DFT results

1. Fd-3m MgRh2O4(110) on P-4m2 InGaAs2(100) [zincblende (110)]: r2SCAN+rVV10 with HSE06 band edges band offset VBM(film) − VBM(substrate) -1.15 eV, band offset CBM(film) − CBM(substrate) 1.41 eV
2. YPd3(110) (Pm-3m)/AgInS2(110) (I-42d) interface: r2SCAN+rVV10 shortest nearest-neighbor distance across the interface 2.62 Å, potential step due to the interface dipole -1.78 eV
3. NiSi2/Si junction with (110) planes parallel to the interface on both sides: HSE06 (remark: an idealized interface; the same calculation in r2SCAN failed its lab check) electron barrier height 0.46 eV, hole Schottky barrier height 0.69 eV
4. SnO2(101) (P4_2/mnm)/FeP2(001) (Pnnm) interface: r2SCAN+rVV10 ideal work of separation 2.65 J m-2, shortest nearest-neighbor distance across the interface 1.70 Å, potential step due to the interface dipole -0.16 eV
5. BeS(100) (F-43m) on a PtS(101) (P4_2/mmc) substrate: r2SCAN+rVV10 with HSE06 band edges band offset VBM(film) − VBM(substrate) -0.64 eV, band offset CBM(film) − CBM(substrate) 1.88 eV
6. interface between BePd and ZnO(0001): r2SCAN with HSE06 band edges (remark: this method failed its lab check) n-type SBH -0.77 eV, p-type SBH 3.27 eV
7. Hf3Si2(111) (P4/mbm)/La2O3(110) (Ia-3) interface: r2SCAN+rVV10 shortest nearest-neighbor distance across the interface 1.98 Å, potential step due to the interface dipole 2.64 eV
8. LaRh2(100) (Fd-3m)/Sb2S3(100) (Pnma) interface: r2SCAN+rVV10 (remark: this method failed a lab check: work of separation) ideal work of separation 2.78 J m-2
9. Sc3Si5 on H-terminated diamond(111): r2SCAN with HSE06 band edges (remark: this method failed its lab check) n-type SBH 4.78 eV, p-type SBH 0.51 eV
10. Tm(0001) (P6_3/mmc)/K3Bi(0001) (P6_3/mmc) interface: r2SCAN+rVV10 shortest nearest-neighbor distance across the interface 3.35 Å, potential step due to the interface dipole 1.90 eV
11. AlGaN (Al content 31.25%)/InAlN (In content 12.5%) heterojunction, (0001) orientation, at the in-plane lattice constant of AlN: HSE06+SOC band offset CBM(second layer) − CBM(first layer) 0.222 eV, theoretical bandgap of the first layer 3.965 eV, theoretical bandgap of the second layer 4.462 eV
12. Nb3B4(001) (Immm)/Mo2GaC(10-10) (P6_3/mmc) interface: r2SCAN+rVV10 ideal work of separation 3.72 J m-2, shortest nearest-neighbor distance across the interface 2.23 Å, work function difference (film minus the substrate) -0.06 eV
13. amorphous Zr0.6Tm0.4O1.8 on InP: dielectric-dependent PBE0 (remark: a learned potential made the glass; this method failed its lab check; 4f levels left out) theoretical band gap of the dielectric 5.936 eV
14. GaBO3(10-14) (R-3c) on a GeS(100) (Pnma) substrate: r2SCAN+rVV10 with HSE06 band edges band offset VBM(film) − VBM(substrate) -4.06 eV, band offset CBM(film) − CBM(substrate) 0.56 eV
15. a-ZrO2 covered by crystalline W3Cu, with 7 O/nm² at the interface: r2SCAN (remark: a learned potential made the glass; this method failed its lab check) WF_eff 4.514 eV
16. Ba2ZnAs2(110) (Ibam) on a Sr3Sn2O7(100) (Cmcm) substrate: r2SCAN+rVV10 with HSE06 band edges band offset VBM(film) − VBM(substrate) 3.44 eV, band offset CBM(film) − CBM(substrate) 0.42 eV